DFT results

According to r2SCAN meta-GGA, Mo3C2 (R-3c) has an electrons per atom (filled shells, Mo 4d) of 5.0, a band centre from the Fermi level (filled shells, Mo 4d) of -3.63 eV, an electrons per atom (filled shells, C 2p) of 3.2 and a band centre from the Fermi level (filled shells, C 2p) of -5.23 eV.
At the r²SCAN+rVV10 level, MoCs3Se3 (C2/m) shows a hole mass (at 6° from a) of 2.1 m_e, a hole mass (along b) of 3.5 m_e and a hole mass (at 6° from the normal to the ab plane) of 4.0 m_e.
According to r2SCAN meta-GGA, Sn2ZnMgSr (I-4m2) has a states at the Fermi level per eV per atom of its element (Sr 4d) of 0.31, a states at the Fermi level per eV per atom of its element (Zn 3d) of 0.007, a states at the Fermi level per eV per atom of its element (Sn 5s) of 0.054 and a states at the Fermi level per eV per atom of its element (Sn 5p) of 0.29.
According to r²SCAN+rVV10, Bi2Se2S (Pnma) has an electron mass within layers of 0.81 m_e, an electron density of states mass of 0.89 m_e, an effective density of conduction states at 300 K of 2.1e+19 per cm³, a distance to the next conduction band of 0.17 eV, a hole mass of 1.1 m_e and a hole mass within layers of 0.88 m_e.
At the r2SCAN meta-GGA level, In2AuPtLa (P4/nmm) shows a mean Bader charge (La) of 1.65 e, a mean Bader charge (Pt) of -1.55 e, a mean Bader charge (Au) of -0.89 e and a mean Bader charge (In) of 0.39 e.
At the r2SCAN meta-GGA level, SnAu2Dy2 (P42/mnm) shows an energy of formation of -0.94 eV per atom.
According to r2SCAN meta-GGA, Pt2YLa (Amm2) has a mean Bader basin volume (La) of 20.9 Å³, a mean Bader basin volume (Y) of 15.8 Å³ and a mean Bader basin volume (Pt) of 29.0 Å³.
According to r2SCAN meta-GGA, Rh9CrTi2 (P4/mmm) has a calculated band gap of 0.00 eV.
At the r2SCAN meta-GGA level, Ti2PdPtCu2In2 (P-4m2) shows a mean interband ε2 from 800 to 2500 nm of 30.
At the r2SCAN meta-GGA level, Ta2FeRh (P4/mmm) shows an energy of formation of -0.21 eV per atom.
According to r²SCAN+U shifted to the HSE06 gap, MnP2O8 (C2/c) has a refractive index at 589 nm (at 5° from c) of 1.89, a refractive index at 589 nm (along b) of 1.91 and a refractive index at 589 nm (nearly perpendicular to the bc plane) of 2.07.
At the r2SCAN meta-GGA level, MgHfAgIn (P4mm) shows an interband ε2 (0.5 eV) of 41, an interband ε2 (0.75 eV) of 34, an interband ε2 (1 eV) of 37, an interband ε2 (1.25 eV) of 30, an interband ε2 (1.5 eV) of 28 and an interband ε2 (2 eV) of 25.